Calculated properties

BaSrSb (I4/mmm), element: F | r²SCAN+rVV10 | average binding energy of interstitial F: 6.08 eV per atom | volumetric strain ΔV/V_0 due to filling with F: -2.9 % | number of F atoms inserted per formula unit: 0.5 | ΔE vs. competing phases (F-filled host): 40 meV atom⁻¹ | avg. E_bind of F inserted into the host: 6.08 eV
monoclinic mercury gold tin selenide (HgAu2SnSe4) (Pc) | r²SCAN+rVV10 | density ρ: 7.79 g/cm3 | cohesive energy: 3.01 eV per atom
tetragonal Ti4Nb3Sn intermetallic (P4/mmm) | GGA-PBE | magnetic moment per atom: 0.00 μB/atom
cubic LiLaPdPb intermetallic (F-43m) | GGA-PBE | theoretical bandgap: 0.15 eV